Simulation summary

crystal, symmetry, case, theory, remark, net magnetic moment μ [μB/atom]
CrRh2Co, I4/mmm, "(100) surface, 7.4 Å film", PBEsol, doubtful, 0.21
YFeF6, C2/m, "(100) surface, 13.1 Å film", SCAN+rVV10, -, 0.62
Fe4Pt, #87, -, r2SCAN+rVV10, -, 2.39
cobalt(II) hexafluoroantimonate (CoSb2F12), #2, "2D sheet, 1 layer thick", HSE06, -, 0.20
(100) Pt4Ni4Ga surface, #139, 7.8 Å thick film, PBEsol, doubtful, 0.32
(010) MnNi5 surface, #65, 5.2 Å thick film, r²SCAN, -, 1.29
TiMn2S6, #12, "2D sheet, 1 layer thick", TM, -, 0.66
NaMoIn2F6, P4/mmm, -, HSE06, -, 0.30
(110) MnCu3Al4 surface, #123, 10.3 Å thick film, PBEsol, -, 0.29
(110) Co3Al surface, #225, 4.0 Å thick film, HSE06, "doubtful: the cells may be in different spin or electronic states, so their differences needn't come from the stated change", 1.39
(11-20) CoPtNi3 surface, #160, 5.1 Å thick film, HSE06, -, 1.09
Ag2RhAu, Cmmm, -, r²SCAN, -, 0.22
CoRhF6, R-3, "(11-20) surface, 5.0 Å film", HISS, -, 0.50
(101) U2Cu4As5 surface, #139, 11.7 Å thick film, LDA, -, 0.33
CoGaGe, -, "film with its surfaces parallel to the (110) planes, around 10 Å in thickness, indices relative to the ordered structure's axes, outermost Co exchanged for Fe", r²SCAN, -, 0.32
(001) CaCo4As2 surface, #136, 9.0 Å thick film, PBEsol, -, 0.50
Fe3Co5, #156, -, HSE06, -, 2.21
YCr2O6, P-31m, "(10-11) surface, 12.7 Å film", r²SCAN, -, 0.33
MnMoPtNi, Pmmm, -, PBEsol, doubtful, 0.27
MgNi5, -, "film with its surfaces parallel to the (010) planes, ~11 Å thick", mBEEF, -, 0.53
KMnTe2, #119, -, r²SCAN, -, 1.00
EuZnSbF, P4/nmm, "(100) surface, 8.5 Å film", HSE12, -, 1.75
(001) VNbO4 surface, #12, 6.2 Å thick film, AM05, -, 0.33
(010) MnTiVS4 surface, #8, 4.9 Å thick film, PBEsol, -, 0.29
RhNiPt3, Cm, -, r²SCAN, -, 0.58
FeCoTe4, #10, -, r2SCAN+rVV10, -, 0.31
(001) CoNi4 surface, #87, 3.5 Å thick film, r²SCAN, -, 1.01
(110) Co4PdAl5 surface, #123, 6.0 Å thick film, PBEsol, -, 0.15
(0001) Ir4Co surface, #166, 10.8 Å thick film, PBEsol, -, 0.33
PtNi8, I4/mmm, "(101) surface, 12.8 Å film", PBEsol, -, 0.64
gadolinium orthoniobate (GdNbO4), #15, "(010) face, 5.5 Å thick film", HSE06, -, 1.17
(11-20) MoMnGaC surface, #164, 4.4 Å thick film, PBEsol, -, 0.60